Relaxed structures from a DFT study of interstitial Pd at the 90° Shockley partial in Ge (Fd-3m)

They can include metastable forms and reference structures, such as a clean host or a free molecule. Learned potentials proposed many of the starting structures, and made any amorphous part.

The defect in the dipole's cell (Ge576Pd), relaxed in r2SCAN:
577
Lattice="19.6782 -19.7375 0.0104 21.9969 19.7375 -0.0297 0 0 16.0607" pbc="T T T"
Ge 20.507 -16.853 0.019
Ge 22.787 -16.016 0.016
Ge 15.736 -13.561 0.015
Ge 22.696 -13.558 0.011
Ge 18.054 -12.733 0.016
Ge 24.975 -12.693 0.007
Ge 11.007 -10.289 0.019
Ge 18.022 -10.266 0.011
Ge 24.948 -10.251 0.003
Ge 20.344 -9.448 0.008
Ge 20.374 -6.986 0.008
Ge 27.271 -6.994 -0.007
Ge 15.732 -6.156 0.002
Ge 22.699 -6.163 0.003
Ge 29.578 -6.192 0.014
Ge 8.611 -6.141 0.009
Ge 8.526 -3.666 -0.002
Ge 15.835 -3.687 0.002
Ge 22.804 -3.702 0.002
Ge 29.617 -3.745 0.024
Ge 3.825 -2.876 0.02
Ge 18.208 -2.877 0
Ge 25.135 -2.878 -0.007
Ge 18.525 -0.425 0.008
Ge 1.127 0.417 0.034
Ge 35.524 2.826 0.02
Ge 7.672 2.917 -0.004
Ge 21.155 2.871 -0.002
Ge 14.36 3.019 0.015
Ge 30.62 3.592 0.034
Ge 23.503 3.702 -0.004
Ge 37.827 3.71 0.002
Ge 16.663 3.763 0.001
Ge 30.649 6.094 0.012
Ge 16.723 6.199 0.003
Ge 23.611 6.164 -0.004
Ge 32.997 6.944 -0.006
Ge 19.028 7.007 -0.004
Ge 25.953 6.975 -0.002
Ge 25.982 9.445 -0.004
Ge 12.16 9.453 -0.015
Ge 19.047 9.455 -0.002
Ge 14.462 10.244 0.021
Ge 21.351 10.281 -0.008
Ge 28.316 10.261 0.006
Ge 21.313 12.738 -0.009
Ge 28.289 12.74 -0.006
Ge 16.721 13.503 -0.015
Ge 23.617 13.565 -0.012
Ge 23.519 16.025 -0.013
Ge 18.895 16.834 -0.009
Ge 3.492 -0.413 0.082
Ge 7.948 0.449 0.073
Ge 14.437 12.674 0.056
Ge 31.929 -2.988 0.154
Ge 13.927 0.641 0.274
Ge 32.492 -0.654 0.731
Ge 11.606 0.648 1.304
Ge 34.788 -0.64 1.776
Ge 11.044 3 1.841
Ge 12.198 -6.079 1.944
Ge 12.234 -3.574 1.875
Ge 24.339 0.408 1.939
Ge 8.716 7.065 1.936
Ge 17.049 -16.851 2.026
Ge 19.342 -16.012 2.027
Ge 19.236 -13.555 2.02
Ge 26.124 -13.528 1.999
Ge 14.504 -12.792 2.021
Ge 21.538 -12.73 2.016
Ge 14.501 -10.294 2.012
Ge 21.503 -10.273 2.011
Ge 28.377 -10.252 1.981
Ge 16.84 -9.461 2.02
Ge 30.69 -9.499 1.999
Ge 9.837 -9.43 2.027
Ge 23.806 -9.439 2.011
Ge 30.682 -7.081 2.005
Ge 16.875 -6.981 2.022
Ge 23.834 -6.988 2.009
Ge 9.843 -6.921 2.013
Ge 19.22 -6.169 2.017
Ge 26.143 -6.17 2
Ge 5.03 -3.687 2.034
Ge 19.327 -3.701 2.019
Ge 26.235 -3.717 2.002
Ge 35.225 -3.029 2.013
Ge 21.676 -2.874 2.007
Ge 28.546 -2.913 2.036
Ge 7.353 -2.825 2.044
Ge 14.68 -2.814 1.987
Ge 28.793 -0.45 1.954
Ge 21.968 -0.419 1.99
Ge 17.497 0.424 2.038
Ge 39.38 0.423 1.993
Ge 4.263 2.887 2.017
Ge 17.722 2.881 2.014
Ge 24.659 2.862 1.992
Ge 34.168 3.537 2.008
Ge 27.052 3.649 1.989
Ge 20.044 3.705 2.009
Ge 6.508 3.768 1.981
Ge 13.273 3.896 1.996
Ge 27.129 6.131 1.996
Ge 34.157 6.059 1.997
Ge 20.148 6.162 2.004
Ge 13.3 6.3 2.009
Ge 29.489 6.928 2.035
Ge 15.612 7.028 2.012
Ge 22.468 6.994 2.003
Ge 29.506 9.432 2.013
Ge 15.615 9.453 2.023
Ge 22.499 9.456 2.003
Ge 17.905 10.278 2.007
Ge 24.821 10.28 2.001
Ge 17.866 12.721 2.007
Ge 24.793 12.748 2
Ge 20.152 13.554 2.001
Ge 27.113 13.582 2.002
Ge 20.052 16.005 1.996
Ge 22.33 16.847 1.995
Ge 22.023 19.31 2.007
Ge 32.972 -6.294 2.098
Ge 15.181 -0.384 2.085
Ge 4.664 0.435 2.091
Ge 31.705 2.764 2.108
Ge 32.961 -3.874 2.155
Ge 7.08 -0.355 2.198
Ge 31.078 0.357 2.405
Ge 11.742 -0.356 3.608
Ge 35.781 0.363 3.841
Ge 11.13 -2.763 3.91
Ge 38.184 -0.436 3.937
Ge 27.666 0.38 3.943
Ge 9.887 3.852 3.861
Ge 9.873 6.274 3.92
Ge 20.512 -16.85 4.035
Ge 22.791 -16.009 4.034
Ge 15.728 -13.579 4.022
Ge 22.69 -13.559 4.024
Ge 18.049 -12.747 4.024
Ge 24.977 -12.729 4.017
Ge 11.006 -10.297 4.029
Ge 18.022 -10.28 4.022
Ge 24.938 -10.286 4.014
Ge 20.343 -9.459 4.019
Ge 27.23 -9.469 3.996
Ge 13.335 -9.424 4.01
Ge 20.376 -6.997 4.018
Ge 27.231 -7.043 4.006
Ge 13.351 -6.919 3.986
Ge 29.541 -6.313 4.008
Ge 22.696 -6.166 4.015
Ge 8.681 -6.052 4.032
Ge 15.714 -6.128 4.027
Ge 29.566 -3.908 4.019
Ge 36.332 -3.776 4.048
Ge 22.8 -3.709 4.01
Ge 15.79 -3.646 4.034
Ge 8.668 -3.531 4.024
Ge 3.797 -2.887 4.033
Ge 18.186 -2.862 4.029
Ge 25.12 -2.885 4.004
Ge 3.472 -0.423 4.042
Ge 25.352 -0.427 3.985
Ge 1.145 0.425 4.021
Ge 20.88 0.417 4.036
Ge 28.164 2.814 4.034
Ge 35.49 2.832 3.985
Ge 14.295 2.907 3.981
Ge 21.168 2.872 4.014
Ge 7.621 3.015 4.015
Ge 16.608 3.709 4.017
Ge 23.518 3.698 4.003
Ge 37.812 3.69 3.992
Ge 16.7 6.162 4.019
Ge 23.624 6.166 4.005
Ge 32.997 6.932 4.013
Ge 19.01 6.981 4.011
Ge 25.968 6.981 4.002
Ge 12.16 7.068 4.013
Ge 19.038 9.432 4.009
Ge 12.153 9.486 4.019
Ge 26.002 9.461 4.004
Ge 14.468 10.234 4.037
Ge 21.34 10.27 4.012
Ge 28.339 10.3 4.011
Ge 21.304 12.728 4.01
Ge 28.336 12.796 4.005
Ge 16.719 13.519 4.025
Ge 23.606 13.554 4.006
Ge 23.501 16.011 4.002
Ge 18.898 16.847 4.001
Ge 18.506 -0.409 4.087
Ge 14.037 0.446 4.063
Ge 30.605 3.586 4.138
Ge 30.643 6.089 4.075
Ge 14.452 12.652 4.069
Ge 31.798 -3.018 4.165
Ge 8.047 0.627 4.302
Ge 31.221 -0.665 4.668
Ge 10.358 0.639 5.342
Ge 28.925 -0.651 5.749
Ge 34.904 -0.442 5.948
Ge 10.921 2.98 5.87
Ge 17.015 -16.861 6.037
Ge 19.318 -16.027 6.039
Ge 19.223 -13.566 6.036
Ge 26.122 -13.512 6.039
Ge 14.554 -12.736 6.029
Ge 21.527 -12.743 6.033
Ge 14.528 -10.258 6.015
Ge 21.491 -10.285 6.03
Ge 28.383 -10.263 5.998
Ge 23.794 -9.46 6.021
Ge 30.683 -9.467 6.033
Ge 9.837 -9.439 6.038
Ge 16.861 -9.443 6.026
Ge 16.892 -6.974 6.023
Ge 23.814 -7.012 6.023
Ge 30.676 -7.047 6.039
Ge 9.843 -6.934 6.035
Ge 19.234 -6.165 6.024
Ge 26.118 -6.209 6.014
Ge 12.192 -6.087 6.01
Ge 26.176 -3.772 6.014
Ge 5.014 -3.709 6.03
Ge 19.345 -3.704 6.023
Ge 12.221 -3.585 5.985
Ge 28.476 -3.029 5.998
Ge 21.693 -2.873 6.022
Ge 35.161 -2.917 6.026
Ge 7.316 -2.822 6.021
Ge 21.996 -0.421 6.037
Ge 24.334 0.421 6.021
Ge 39.337 0.41 5.955
Ge 4.27 2.899 6.03
Ge 17.707 2.873 6.027
Ge 24.641 2.875 6.022
Ge 13.232 3.741 5.997
Ge 20.039 3.698 6.018
Ge 27.014 3.684 6.023
Ge 34.312 3.674 6.026
Ge 6.52 3.791 6.043
Ge 34.231 6.15 6.015
Ge 13.267 6.186 6.005
Ge 20.145 6.159 6.019
Ge 27.114 6.155 6.021
Ge 8.732 7.043 5.955
Ge 15.575 6.986 6.027
Ge 22.469 6.983 6.014
Ge 29.465 6.971 6.048
Ge 15.594 9.425 6.044
Ge 22.499 9.446 6.015
Ge 29.497 9.458 6.027
Ge 17.896 10.242 6.018
Ge 24.821 10.267 6.014
Ge 17.869 12.682 6.014
Ge 24.788 12.734 6.011
Ge 20.145 13.556 6.015
Ge 27.106 13.562 6.012
Ge 20.053 16.015 6.013
Ge 22.335 16.852 6.011
Ge 22.028 19.319 5.99
Ge 32.979 -6.281 6.076
Ge 32.95 -3.864 6.122
Ge 14.634 -2.813 6.067
Ge 6.801 -0.384 6.132
Ge 4.499 0.433 6.072
Ge 17.323 0.429 6.095
Ge 31.989 2.81 6.116
Ge 14.896 -0.345 6.202
Ge 32.611 0.395 6.318
Ge 10.227 -0.389 7.622
Ge 10.851 -2.801 7.917
Ge 27.987 0.333 7.869
Ge 36.009 0.405 7.945
Ge 9.889 3.84 7.912
Ge 20.503 -16.854 8.048
Ge 22.784 -16.018 8.045
Ge 15.737 -13.556 8.044
Ge 22.693 -13.561 8.04
Ge 18.055 -12.731 8.045
Ge 24.971 -12.698 8.037
Ge 11.009 -10.29 8.047
Ge 18.023 -10.264 8.041
Ge 24.943 -10.257 8.032
Ge 13.346 -9.448 8.025
Ge 20.345 -9.447 8.038
Ge 27.243 -9.445 8.006
Ge 13.378 -6.961 8.001
Ge 20.376 -6.985 8.038
Ge 27.258 -7.008 8.021
Ge 15.733 -6.156 8.032
Ge 22.701 -6.163 8.033
Ge 29.562 -6.215 8.042
Ge 8.611 -6.142 8.041
Ge 29.583 -3.777 8.043
Ge 36.315 -3.805 8.002
Ge 8.527 -3.666 8.03
Ge 15.835 -3.687 8.033
Ge 22.809 -3.701 8.034
Ge 18.209 -2.877 8.031
Ge 25.143 -2.878 8.025
Ge 18.525 -0.425 8.039
Ge 25.545 -0.435 7.965
Ge 38.313 -0.434 7.996
Ge 20.86 0.418 8.018
Ge 28.222 2.807 7.986
Ge 35.521 2.842 8.041
Ge 7.672 2.917 8.026
Ge 21.155 2.871 8.03
Ge 14.359 3.019 8.046
Ge 23.503 3.702 8.028
Ge 37.827 3.715 8.028
Ge 16.662 3.763 8.032
Ge 30.654 6.096 8.035
Ge 16.722 6.199 8.035
Ge 23.612 6.164 8.028
Ge 9.864 6.261 7.964
Ge 33.003 6.943 8.021
Ge 12.164 7.033 8.007
Ge 19.027 7.006 8.028
Ge 25.953 6.975 8.03
Ge 25.983 9.445 8.027
Ge 12.157 9.453 8.013
Ge 19.047 9.453 8.031
Ge 21.35 10.281 8.022
Ge 28.316 10.261 8.04
Ge 21.313 12.738 8.02
Ge 28.289 12.74 8.027
Ge 16.717 13.5 8.009
Ge 23.617 13.565 8.02
Ge 23.52 16.025 8.019
Ge 18.883 16.835 8.016
Ge 31.885 -3.033 8.148
Ge 3.826 -2.876 8.053
Ge 3.49 -0.413 8.115
Ge 1.123 0.416 8.066
Ge 7.949 0.45 8.104
Ge 30.63 3.595 8.057
Ge 14.456 10.251 8.05
Ge 14.428 12.683 8.082
Ge 13.926 0.642 8.305
Ge 32.422 -0.683 8.521
Ge 11.606 0.649 9.334
Ge 34.665 -0.666 9.665
Ge 12.234 -3.575 9.906
Ge 11.043 3.001 9.871
Ge 19.235 -13.553 10.05
Ge 26.123 -13.529 10.029
Ge 21.538 -12.73 10.046
Ge 14.504 -10.288 10.041
Ge 21.503 -10.272 10.042
Ge 28.374 -10.254 10.011
Ge 30.688 -9.502 10.03
Ge 23.806 -9.44 10.042
Ge 30.677 -7.085 10.035
Ge 23.835 -6.988 10.04
Ge 9.844 -6.924 10.043
Ge 19.223 -6.167 10.047
Ge 26.145 -6.172 10.032
Ge 12.198 -6.08 9.974
Ge 26.242 -3.717 10.035
Ge 35.199 -3.017 10.016
Ge 21.679 -2.874 10.038
Ge 14.679 -2.815 10.017
Ge 28.873 -0.457 10.016
Ge 21.972 -0.419 10.018
Ge 24.346 0.406 9.962
Ge 39.359 0.427 10.015
Ge 4.262 2.886 10.047
Ge 17.721 2.88 10.044
Ge 24.664 2.86 10.021
Ge 34.185 3.546 10.045
Ge 27.059 3.647 10.013
Ge 20.043 3.705 10.039
Ge 6.507 3.767 10.011
Ge 13.273 3.897 10.027
Ge 27.132 6.128 10.023
Ge 34.167 6.064 10.026
Ge 20.147 6.163 10.035
Ge 13.299 6.302 10.039
Ge 15.609 7.033 10.042
Ge 22.467 6.995 10.033
Ge 8.715 7.063 9.967
Ge 29.51 9.425 10.044
Ge 22.499 9.457 10.033
Ge 17.902 10.281 10.037
Ge 24.821 10.281 10.032
Ge 17.86 12.725 10.035
Ge 24.793 12.748 10.031
Ge 20.149 13.552 10.028
Ge 27.114 13.582 10.033
Ge 20.048 16.003 10.017
Ge 22.325 16.848 10.023
Ge 22.009 19.31 10.037
Ge 17.044 -16.843 10.057
Ge 19.341 -16.012 10.056
Ge 14.509 -12.782 10.05
Ge 16.844 -9.457 10.05
Ge 9.84 -9.434 10.057
Ge 16.877 -6.978 10.052
Ge 32.96 -6.281 10.124
Ge 5.031 -3.687 10.066
Ge 19.33 -3.7 10.05
Ge 28.558 -2.919 10.071
Ge 7.353 -2.825 10.075
Ge 15.179 -0.384 10.115
Ge 4.665 0.435 10.121
Ge 17.494 0.424 10.068
Ge 31.734 2.766 10.121
Ge 29.496 6.918 10.065
Ge 15.61 9.46 10.053
Ge 32.935 -3.857 10.177
Ge 7.081 -0.355 10.229
Ge 31.221 0.342 10.375
Ge 11.742 -0.356 11.639
Pd 33.409 -0.085 11.718
Ge 11.13 -2.764 11.941
Ge 27.669 0.395 11.946
Ge 35.819 0.427 11.929
Ge 9.887 3.853 11.892
Ge 24.976 -12.731 12.047
Ge 24.936 -10.289 12.045
Ge 27.228 -9.475 12.027
Ge 13.335 -9.425 12.041
Ge 20.38 -6.993 12.049
Ge 27.228 -7.05 12.039
Ge 13.351 -6.921 12.017
Ge 29.538 -6.327 12.043
Ge 22.699 -6.164 12.046
Ge 22.804 -3.708 12.042
Ge 25.127 -2.886 12.035
Ge 38.193 -0.46 11.966
Ge 25.357 -0.429 12.008
Ge 1.141 0.426 12.046
Ge 14.295 2.908 12.011
Ge 21.168 2.872 12.042
Ge 35.513 2.874 12.037
Ge 7.621 3.016 12.045
Ge 16.608 3.71 12.047
Ge 23.518 3.699 12.029
Ge 37.831 3.722 12.027
Ge 16.699 6.163 12.048
Ge 23.624 6.167 12.034
Ge 9.873 6.275 11.951
Ge 33.001 6.927 12.044
Ge 19.009 6.983 12.041
Ge 25.97 6.98 12.029
Ge 12.16 7.069 12.044
Ge 19.036 9.435 12.039
Ge 26.003 9.46 12.033
Ge 21.339 10.27 12.041
Ge 28.341 10.295 12.041
Ge 21.303 12.728 12.038
Ge 28.337 12.793 12.035
Ge 16.71 13.531 12.049
Ge 23.605 13.554 12.035
Ge 23.499 16.011 12.03
Ge 18.892 16.826 12.026
Ge 20.511 -16.849 12.064
Ge 22.79 -16.01 12.064
Ge 15.739 -13.555 12.054
Ge 22.689 -13.56 12.055
Ge 18.058 -12.734 12.056
Ge 11.007 -10.301 12.06
Ge 18.028 -10.271 12.053
Ge 20.348 -9.453 12.05
Ge 8.682 -6.054 12.062
Ge 15.714 -6.128 12.058
Ge 29.562 -3.926 12.054
Ge 36.312 -3.76 12.06
Ge 15.789 -3.647 12.064
Ge 8.669 -3.532 12.055
Ge 3.796 -2.886 12.062
Ge 18.185 -2.862 12.058
Ge 3.47 -0.423 12.07
Ge 18.503 -0.41 12.114
Ge 14.036 0.446 12.093
Ge 20.876 0.417 12.06
Ge 28.173 2.821 12.06
Ge 30.651 6.069 12.105
Ge 12.152 9.488 12.05
Ge 14.465 10.244 12.067
Ge 14.444 12.666 12.097
Ge 31.796 -3.048 12.227
Ge 30.624 3.557 12.167
Ge 8.049 0.628 12.332
Ge 31.222 -0.722 12.843
Ge 10.359 0.639 13.373
Ge 28.867 -0.635 13.779
Ge 10.922 2.98 13.901
Ge 14.526 -10.258 14.048
Ge 28.386 -10.261 14.03
Ge 26.122 -6.207 14.046
Ge 12.191 -6.088 14.041
Ge 26.182 -3.769 14.049
Ge 12.22 -3.585 14.016
Ge 28.488 -3.028 14.034
Ge 34.918 -0.44 14.041
Ge 24.323 0.424 14.036
Ge 39.337 0.415 13.982
Ge 24.639 2.877 14.048
Ge 13.233 3.741 14.027
Ge 20.04 3.698 14.047
Ge 27.011 3.688 14.046
Ge 13.268 6.186 14.035
Ge 20.145 6.16 14.048
Ge 27.113 6.157 14.049
Ge 8.733 7.045 13.986
Ge 22.469 6.984 14.043
Ge 22.499 9.446 14.044
Ge 17.894 10.249 14.047
Ge 24.821 10.266 14.043
Ge 17.863 12.693 14.042
Ge 24.788 12.733 14.039
Ge 20.144 13.553 14.045
Ge 27.106 13.562 14.041
Ge 20.053 16.011 14.044
Ge 22.333 16.852 14.039
Ge 22.029 19.319 14.017
Ge 17.018 -16.855 14.068
Ge 19.323 -16.026 14.072
Ge 19.224 -13.564 14.068
Ge 26.123 -13.511 14.069
Ge 14.552 -12.737 14.063
Ge 21.529 -12.741 14.065
Ge 21.493 -10.284 14.061
Ge 23.796 -9.458 14.053
Ge 30.686 -9.465 14.067
Ge 9.837 -9.441 14.068
Ge 16.86 -9.443 14.058
Ge 16.891 -6.974 14.054
Ge 23.816 -7.01 14.055
Ge 30.683 -7.044 14.075
Ge 9.843 -6.935 14.065
Ge 32.986 -6.276 14.121
Ge 19.233 -6.165 14.055
Ge 5.013 -3.71 14.058
Ge 19.343 -3.704 14.053
Ge 21.691 -2.873 14.05
Ge 35.18 -2.908 14.064
Ge 7.315 -2.822 14.05
Ge 14.633 -2.813 14.098
Ge 21.988 -0.421 14.059
Ge 4.499 0.433 14.099
Ge 17.324 0.429 14.124
Ge 4.27 2.9 14.06
Ge 17.708 2.873 14.056
Ge 34.308 3.67 14.072
Ge 6.52 3.792 14.074
Ge 34.227 6.146 14.053
Ge 15.575 6.987 14.056
Ge 29.469 6.96 14.076
Ge 15.594 9.427 14.07
Ge 29.499 9.45 14.056
Ge 32.972 -3.856 14.181
Ge 6.802 -0.384 14.16
Ge 14.897 -0.346 14.233
Ge 31.989 2.785 14.173
Ge 32.605 0.38 14.529
Ge 10.227 -0.389 15.652
Ge 10.85 -2.801 15.947
Ge 27.929 0.354 15.889
Ge 9.889 3.839 15.942
Ge 27.25 -9.434 16.038
Ge 13.377 -6.962 16.032
Ge 36.326 -3.8 16.042
Ge 25.509 -0.432 15.986
Ge 38.341 -0.435 16.032
Ge 20.86 0.419 16.047
Ge 36.038 0.387 16.027
Ge 28.208 2.82 16.016
Ge 9.865 6.261 15.995
Ge 12.165 7.033 16.038
Ge 13.344 -9.449 16.057
